Ta(110) with 4.9×10¹⁴ Cl/cm² on its terrace, etch step *TaCl4 + *Cl → TaCl5(g) (the Ta is an adatom, and takes Cl from the terrace), 1.23 nm² supercell
functional: r²SCAN+rVV10
remark: not checked against measurements
ΔE to the separated products: 5.33 eV

reaction Ti(CH3CH(CH3)O)4(NH2)* + H* → Ti(CH3CH(CH3)O)3(NH2)* + CH3CH(CH3)OH* on N/Ti-terminated TiN(100)
functional: rev-vdW-DF2
remark: this method puts whole depositions too far uphill
reaction energy for separately adsorbed reactants and products: 0.32 eV

CH3N(C)CH* fragmentation step giving CH3NC* + CH* on an Ni(111) slab
functional: r²SCAN+rVV10//rev-vdW-DF2
remark: not checked against measurements
reaction energy for separately adsorbed reactants and products: -0.72 eV

CCCCC(a) → CCC(a) + C2(a), NiAl(110), Al/Ni termination
functional: optB88-vdW//rev-vdW-DF2
remark: not checked against measurements
reaction energy for separately adsorbed reactants and products: 0.06 eV

the reaction CH3C(O)2CHC(CH3)O* → CH3C(O)2CHC(CH2)O* + H* on Mo(111)
functional: r²SCAN+rVV10//rev-vdW-DF2
remark: not checked against measurements
reaction energy for separately adsorbed reactants and products: -0.41 eV

bare ruthenium(0001), reaction RuCpEt(CO)2 → Ru(C5H5)Et(CO)* + CO* (RuCpEt(CO)2 = dicarbonyl(cyclopentadienyl)(ethyl)ruthenium) at a full inhibitor layer of bis(dimethylamino)dimethylsilane (bound by SiMe2(NMe2)2 → SiC6H17N2* + ½ H2; 1.9 per nm²), less one molecule per cell,, surface cell area 1.57 nm²
functional: optB88-vdW//r²SCAN+rVV10
remark: not checked against measurements
reaction energy from the separated reactants to the adsorbed products: -2.74 eV

amorphous Si3N4 with 4.3×10¹⁴ cm⁻² NH2 and 4.3×10¹⁴ cm⁻² NH, reaction N-H* + MoO2Cl2 → N-MoO2Cl* + HCl at a full inhibitor layer of HCOOH (bound by HCOOH + NH2* → CHO2* + NH3; 4.3 per nm²), surface cell area 1.16 nm²
functional: r²SCAN+rVV10
remark: not checked against measurements; its edge-sharing tetrahedra may be unusually reactive; one patch of a glass that a learned potential made; the separated products may be too high; the slab has a lower form
ΔE, separated reactants → separated products: -0.03 eV

bare tungsten(110), reaction MoF6 → MoF5* + F* at a full inhibitor layer of trimethoxy(propyl)silane (bound by Si(nPr)(OMe)3 → SiC5H13O2* + CH2O* + ½ H2; 2.0 per nm²), less one molecule per cell,, surface cell area 1.48 nm²
functional: optB88-vdW//r²SCAN+rVV10
remark: not checked against measurements; other bonds change too; the reference layer relaxed to a lower form
reaction energy from the separated reactants to the adsorbed products: -4.46 eV

amorphous SiO2 with 4.1 OH per nm², reaction O-H* + SiH2(NEt2)2 → O-SiH(NEt2)2* + H2 (SiH2(NEt2)2 = bis(diethylamino)silane), 1.45 nm² cell
functional: ωB97M-V//r²SCAN+rVV10
remark: not checked against measurements; one patch of a glass that a learned potential made; the slab has a lower form
reaction energy from the separated reactants to the adsorbed products: -2.06 eV
ΔE, separated reactants → separated products: -1.98 eV
by-product desorption energy: 0.08 eV

a-SiOCN (11 at.% H, Si40O40N18C10H14 supercell), reaction Si-C + HF → Si-F + H-C of one molecule with one Si-C bond, at a single typical bond 1.88 Å long, where the attacked Si has 2 Si–O, 1 Si–N and 1 Si–C bonds and the leaving C has 2 C–H and 2 C–Si bonds, the reacting one at 106°, 106° and 129° to the others
functional: PBE0-D3(BJ) on r²SCAN+rVV10 geometries
remark: the same calculation in r2SCAN+rVV10 missed its lab check on reaction energies; the glass is a bond-switching model
reaction energy relative to the gas-phase molecule and the pristine glass (negative = exothermic): -0.36 eV

the reaction SiF* + H* → HF* + Si* on Ni/Si-terminated NiSi(010) (axes b < a < c)
functional: optB88-vdW//rev-vdW-DF2
remark: not checked against measurements
reaction energy for separately adsorbed reactants and products: 1.92 eV

H-terminated Si(001)-(2×1) under −3.0% in-plane strain, reaction Ge (second layer) + Si (top layer) → Ge (top layer) + Si (second layer) (direct exchange between the top two layers; the two bonded atoms swap places directly, with no adatom or vacancy to help), 2.22 nm² supercell
functional: r²SCAN+rVV10
remark: not checked against measurements
reaction energy (ΔE_rxn): 0.09 eV

otherwise H-covered Si(001)-2×1 with rebonded SB steps, reaction BH3(g) → BH2* + H* (dissociative adsorption) at two neighbouring rebonded atoms at a step's foot (bare Si and bare Si), 4.73 nm² cell
functional: r²SCAN+rVV10
remark: not checked against measurements
E_rxn (product vs. separated reactants): -2.42 eV

*CHNH → *HCN + *H on Mo3Si(110) (Si-terminated)
functional: rev-vdW-DF2
remark: not checked against measurements
reaction energy for separately adsorbed reactants and products: 0.33 eV

scission of RhCl2* into RhCl* and Cl* on Si-terminated MnP-type RhSi(011) (cell axes ordered b < a < c)
functional: RPBE//rev-vdW-DF2
remark: this method puts whole depositions too far uphill
reaction energy for separately adsorbed reactants and products: -0.67 eV

reaction C2H2* → 2 CH* on Mo/Si-terminated tetragonal MoSi2(110)
functional: r²SCAN+rVV10//rev-vdW-DF2
remark: not checked against measurements
reaction energy for separately adsorbed reactants and products: -1.08 eV

a-SiC:H with 42 at.% H (modeled as Si40C44H60), reaction Si-Si + HF → Si-F + H-Si of one molecule with one Si-Si bond, at a representative 2.4 Å Si–Si bond, attacked Si coordinated by 1 H, 1 C and 2 Si, leaving Si by 3 C and 1 Si at 89°, 111° and 119° to the bond
functional: r²SCAN on r²SCAN+rVV10 geometries
remark: the same calculation in r2SCAN+rVV10 missed its lab check on reaction energies; the glass is a bond-switching model
reaction energy relative to the gas-phase molecule and the pristine glass (negative = exothermic): -0.25 eV

InAs(110) clean surface, reaction Zn (adatom) + In (top layer) → Zn (top layer) + In (adatom) (an adatom's exchange into the top layer), 1.57 nm² supercell
functional: HSE06-D3(BJ)//r²SCAN+rVV10
remark: not checked against measurements
reaction energy (ΔE_rxn): -0.30 eV

conversion of the adsorbates Al(CH3CH(CH2)CH3)2 and CuCl into the adsorbates Al(CH3CH(CH2)CH3)2Cl and Cu on θ-CuAl2(001) terminated by aluminum
functional: rev-vdW-DF2
remark: this method puts whole depositions too far uphill; the surface itself rearranges
reaction energy for separately adsorbed reactants and products: -0.27 eV

hydroxylated m-ZrO2(-111) with 4.5 × 10¹⁴ bridging OH/cm², reaction Zr(NMe2)4 → Zr(NMe2)3* + NMe2* (with further changes of bonds; Zr(NMe2)4 = tetrakis(dimethylamido)zirconium), surface cell area 1.33 nm²
functional: rev-vdW-DF2//r²SCAN+rVV10
remark: not checked against measurements; other bonds change too
reaction energy from the separated reactants to the adsorbed products: -3.57 eV

hydroxylated α-Al2O3(0001), with 15.3 bridging OH per nm², reaction O-H* + O-InMe2* → (O)2InMe* + CH4 (later ligand exchange; following O-H* + InMe3 → O-InMe2* + CH4; the grafted In is bonded to one O and one OH of the surface), 1.37 nm² cell
functional: ωB97M-V//r²SCAN+rVV10
remark: not checked against measurements
reaction energy including product desorption: -0.38 eV
ΔE_rxn (adsorbed products, before desorption): -0.59 eV
product desorption energy: 0.21 eV

adsorbate-free Cu(100), etch step HBr(g) → Br (on 4 Cu) + H (on 2 Cu) (HBr breaking its H-Br bond), 1.01 nm² supercell
functional: r²SCAN+rVV10
remark: not checked against measurements
product energy with respect to the separated reactants: -2.15 eV

Al(C2H5)2(a) → Al(C2H5)(a) + C2H5(a), IrAl(110), Al/Ir termination
functional: rev-vdW-DF2
remark: this method puts whole depositions too far uphill
reaction energy for separately adsorbed reactants and products: -0.37 eV

transfer of one hydrogen atom from adsorbed MoO(NH3)(OH) to the Mo/N-terminated β-Mo2N(001) surface to leave adsorbed MoO2(NH3)
functional: r²SCAN+rVV10//rev-vdW-DF2
remark: this method puts whole depositions too far uphill
reaction energy for separately adsorbed reactants and products: -0.57 eV